Computed values

## ordered In₀.₅Al₀.₅As₀.₅P₀.₂₅Sb₀.₂₅ [Amm2, no. 38]
PET-OMAD-S (machine-learned potential) results
vL (polycrystal): 4.530 km/s
speed of sound (shear waves, polycrystal): 2.447 km/s
ΘD (elastic): 273.8 K

## LaRuSi [P4/nmm], neutral Si interstitial, 24-atom cell
r2SCAN results
density of states within about 0.4 eV of the Fermi energy: 0.571 states/eV per atom

## (0 0 1)-oriented manganese disulphide surface [Fd-3m, no. 227], 9.3 Å thin film
PBEsol results
surface energy per unit area: 0.59 J/m²

## 3R-Nb₂CS₂, two-dimensional (2D) nanosheet, thickness 1 layer
optB88-vdW results
density of states within about 0.2 eV of the Fermi energy: 0.320 states/eV per atom

## CoNi5Cu2 [Pm]
PBE results
remark: doubtful: it includes the strain energy of another functional's geometry
formation energy per atom: 0.05 eV per atom

## rock-salt lanthanum monoantimonide [Fm-3m, no. 225]
PBEsol results
density of states within about 0.2 eV of the Fermi energy: 0.156 states/eV per atom
avg. Fermi velocity vF: 5.184 10⁵ m/s

## TiTaRe2 [Fm-3m], Nb substituting for Ti, 1 in 8
PET-OMat-S (machine-learned potential) results
ΔE_sub: 0.25 eV

## TiGePTe2 [R3m], sheet, 2 layers
r²SCAN+D3(BJ)-ATM results
cleavage energy Ecl: 0.35 J/m²

## (11-20)-oriented Ag₃Au surface [R-3m, no. 166], 4.3 Å thin film
PBEsol results
E_vac − EF: 4.61 eV

## MgGe₂O₅ [Pc, no. 7], nitrogen substitutional on oxygen (site 2 of 10), 1/20 substitution
PBE results
ΔE_sub: 4.51 eV

## ordered W₀.₂₅Mo₀.₇₅Se₀.₅Te₁.₅ [P-6m2, no. 187], phosphorus substitutional on selenium, 1/6 substitution
rev-vdW-DF2 results
ΔE_sub: 0.89 eV

## (0 1 0)-oriented ScY₂NaS₄ surface [C2/m, no. 12], 5.8 Å thin film
vdW-DF-cx results
remark: doubtful: it includes the strain energy of another functional's geometry
surface energy per unit area: 1.26 J/m²